Calculated properties

gaseous BiMe2(OiPr) by PBE0-D3(BJ) → permanent dipole moment 1.78 D, HOMO energy level -6.71 eV, calculated H-L gap 6.01 eV, zero-point vibrational energy 443.4 kJ mol⁻¹, standard-state entropy at 298 K 458 J/(mol K), harmonic wavenumber of the strongest infrared band 1167 cm-1
Cu2O(100) with 5.6 bridging OH per nm² (a model of copper's native oxide), reaction O-H* + Ru(tmm)(CO)3 → O-Ru(CO)3(tmm·H)* (Ru(tmm)(CO)3 = tricarbonyl(trimethylenemethane)ruthenium) at a full inhibitor layer of (dimethylamino)trimethylsilane (bound by SiMe3(NMe2) + H* → SiC3H9* + C2H7N; 2.8 per nm²), less one molecule per cell,, 1.43 nm² cell by r2SCAN+rVV10 → atoms-in-molecules (AIM) charge of the reacting O atom at the transition state -1.13 e, atoms-in-molecules (AIM) charge of the reacting H atom at the transition state 0.45 e, atoms-in-molecules (AIM) charge of the reacting Ru atom at the transition state 1.02 e, atoms-in-molecules (AIM) charge of the reacting C atom at the transition state -0.20 e
surface-bound CH2NH on aluminum-terminated θ-CuAl2(001) by detailed balance with unit sticking on r2SCAN+rVV10//rev-vdW-DF2 (remark: the same calculation in rev-vdW-DF2 missed its lab check on binding energies) → log10(kd/s⁻¹) for desorption at 200 °C -11.6, log10(kd/s⁻¹) for desorption at 300 °C -6.5, log10(kd/s⁻¹) for desorption at 400 °C -2.9
indium gallium zinc oxide (InGaZnO4) [No. 10], nitrogen interstitial, Ga and Zn ordered in rows, charge +1, spin 1, about Cs symmetry, nucleus: O with 2 Ga at 1.87 to 2.06 Å and 2 Zn at 1.98 to 1.99 Å, 3.57 Å from the atom with the most spin by hybrid DFT (HSE06) (remark: this charge is never the stable one) → isotropic ¹⁷O HFCC -3.27 MHz, b(¹⁷O) in A∥ = a + 2b -1.26 MHz, quadrupolar coupling constant χ of oxygen-17 -2.56 MHz, quadrupolar asymmetry parameter ηQ 0.51, spin density integrated over the atom's Voronoi cell 0.015 electrons, PAW-sphere s spin population of the atom 0.001 electrons
w-Al0.67Sc0.33N:La with La at 16.7% of cation sites, (0001) film, 0% biaxial strain, one Al24Sc16La8N48 SQS by DFT (r2SCAN) (remark: the same calculation in HSE06 missed its lab check) → calculated electronic band gap (counting any defect levels) 2.50 eV
N at the Mo(110)/bcc Ta(110) coincidence interface, A = 0.63 nm² per solute, coincidence lattice of 9:8 surface meshes, azimuthal rotation 19.5°, Ta strained by 1.1% and 1.1% by DFT (r2SCAN) (remark: this method missed its lab check; an idealized interface, with no sites tried inside the Ta; an atom of the conductor has entered the other material) → ΔW_sep per solute atom (Rice-Wang), solute on the Ta fracture surface, negative for embrittlement -1.74 eV, Δ(2γ_int), solute on the Ta fracture surface -0.44 J/m2
(-211)-oriented twin boundary within monoclinic ZrO2 by DFT-PBEsol (remark: from thin grains and few k-points, so it can be tenths of an eV off; the two grains' band edges are offset, which narrows the gap; a lower structure may exist) → highest occupied state energy referenced to the bulk valence-band maximum 0.01 eV, lowest unoccupied state relative to the bulk CB minimum 0.14 eV
cristobalite-like GeSe2 [No. 122], boron substitutional on selenium by DD-RSH-CAM → trap level Et − Ev (-1/-3) 2.31 eV, trap depth Ec − Et (-1/-3) 0.57 eV